Simulation summary

| Crystal | Space group | Case | Method | Remark | Result |
|---|---|---|---|---|---|
| C14H14N4O4 | P-1 | - | HSE06+D3 | doubtful: two programs disagree under rVV10 | unit-cell edge length b 8.754 angstrom; smallest first-neighbour distance of hydrogen 1.031 angstrom |
| Ta6CuP2 | P-62m | - | PET-MAD-S 1.6 (machine-learned potential) | - | mean atomic volume 15.8 Å³/atom |
| Al5BN5P | Cm | - | DFT-PBEsol | - | computed minimum direct energy gap 0.638 eV |
| MoTaSeTe3 | P3m1 | - | DFT-HSE06 | - | DOS within ~0.4 eV of EF 0.182 states/eV per atom; DOS spin polarization near EF -24.96 %; maximum site-projected spin moment 0.555 μB |
| HfMn2Al5 | I4/mmm | - | PET-OMat-S (machine-learned potential) | - | mean atomic volume 15.2 Å³/atom |
| C32H30O8S2 | P-1 | pressure: 1.5 GPa | M05-2X | - | computed energy gap 3.27 eV |
| CoAl6Ge2 | P-6 | -4.5% uniaxial strain along [11-20] | SCAN | - | DOS within ~0.2 eV of EF 0.369 states/eV per atom |
| HfVPb3S10 | P3m1 | constrained to the HfVSn3S10 lattice | DFT (LDA) | - | DOS within ~0.4 eV of EF 0.320 states/eV per atom; DOS spin polarization near EF 47.91 %; maximum site-projected spin moment 1.212 μB |
| SrVSbO6 | P-1 | P-1 ordered phase, 67% dissimilar pairs | DFT-r2SCAN | - | median energy of optical excitations 6.511 eV; energy relative to the ordered Cm structure -2.701 meV per atom |
| Ga4N2PAs | P3m1 | P3m1 ordered phase, 10% dissimilar pairs | revTPSS | - | DOS within ~0.4 eV of EF 0.071 states/eV per atom |
| InBiS2 | P2/c | - | PET-MAD-S 1.6 (machine-learned potential) | - | lowest zone-centre optic mode frequency (negative when imaginary) -57.94 cm^-1 |
| RbIBr2 | R-3m | - | DFT-PBEsol | - | εs 5.6 |
| InGaAlS3 | Cm | - | PET-OMat-S+D3(BJ) (machine-learned potential) | - | VRH shear modulus G 15.57 GPa; VRH-averaged elastic modulus E 39.41 GPa; Poisson's ratio (Voigt–Reuss–Hill average) 0.265 |
| CrWN2 | R3m | parallel spins | DFT-HSE06 | - | magnetization M 0.63 μB/atom |
| CdHgZn2S4 | I-42m | - | DFT-PBEsol | - | hole effective mass (harmonic mean over directions) 0.253 m0 |
| Fe3CoPdIr | P3m1 | - | DFT (LDA) | - | DOS within ~0.2 eV of EF 1.098 states/eV per atom; DOS spin polarization near EF 4.76 %; maximum site-projected spin moment 2.473 μB; E_MAE (easy axis > 0) -0.656 meV per atom; MAE per unit volume (positive for easy-axis anisotropy) -8.798 MJ/m³; orbital magnetic moment of the most magnetic element 0.084 μB |
| Ga3Al5PAs7 | Pm | +1.6% strain along [001], no Poisson relaxation | HSEsol | - | computed energy gap 1.75 eV |
| In2SnGeGa2Se6 | Amm2 | biaxially strained by +2.25% in the (001) plane, cell otherwise fixed | DFT-r2SCAN | - | mean nearest-neighbour distance 2.780 angstrom; smallest first-neighbour distance of indium 2.852 angstrom; longest center-to-vertex distance in the In coordination polyhedron 3.202 angstrom |
| ScIr2Hf | Fm-3m | - | DFT-r2SCAN | - | mean atomic volume 17.1 Å³/atom |
| Rh2CoSb | I4/mmm | - | WC | - | orbital magnetic moment of the most magnetic element 0.142 μB |
| In3Ga2AlP6 | Pm | - | DFT-PBEsol | doubtful | mean clamped-ion dielectric constant 10.62; directionally averaged long-wavelength refractive index 3.259 |
| Mg4RhPd2Ag | R-3m | (11-20) in-plane biaxial strain of +3% | DFT (LDA) | - | DOS within ~0.2 eV of EF 0.410 states/eV per atom |
| V4Pd4AgAu3 | C2 | (001) in-plane biaxial strain of +1% | GAM | - | DOS within ~0.4 eV of EF 0.901 states/eV per atom; maximum site-projected spin moment 0.000 μB |
| Pt2In | P6_3/mmc | - | rev-vdW-DF2 | - | DOS within ~0.2 eV of EF 0.294 states/eV per atom |